Q: What does r²SCAN-D4//ωB97X-D3(BJ) give for the gas-phase abstraction reaction between Ru(CH2CHCHCH2)(PhEt) and O yielding Ru(cyclo[C(CHCH3)CHCHCHCHCH])(CH2CHCHCH2) plus OH (PhEt: ethylbenzene) (remark: the same calculation in ωB97M-V missed its lab check on transition metals' reaction enthalpies)?
A: The ΔH of reaction at 298 K is -85.5 kJ mol⁻¹.

Q: What does HSE06 on r²SCAN geometries give for an O atom (bonded to 4 Zn at 1.92 to 2.08 Å) in amorphous Ga-Zn oxide (Ga:Zn = 1:5) (defect-free, quenched sample 5) (remark: such values missed their lab check; a learned potential made the glass)?
A: The C_Q (e²qQ/h) of ¹⁷O is 2.46 MHz.